Calculated properties

Crystal	Symmetry	Case	Theory	Remark	Result
triclinic Sc3Ni2	P-1	(010) surface, no spin	DFT (r2SCAN)	-	surface formation energy 1.29 J/m²
tetragonal ordered Mg0.2Hg0.8Te	I-4m2	(1110) surface	DFT (r2SCAN)	on (1 1 10), next to Hg and Te	dissociation barrier of adsorbed H2 (r2SCAN) 1.44 eV; dissociative adsorption barrier of gas-phase H2 (r2SCAN) 1.359 eV; r2SCAN energy of H2 fragments coadsorbed on neighboring sites 0.85 eV; H2 dissociation TS energy (r2SCAN) 1.36 eV